First-principles data

Compound; Symmetry; System; Method; Remark; Result
Ba2Ga2O5; Ima2, orthorhombic; same cell size and shape as Ba2In2O5; r2SCAN; -; effective mass of electrons 0.21 m_e
CuAgZnBr4; P1; P1 order with 67% unlike pairs; OFR2; doubtful: it includes the strain energy of another functional's geometry; formation energy -0.70 eV atom⁻¹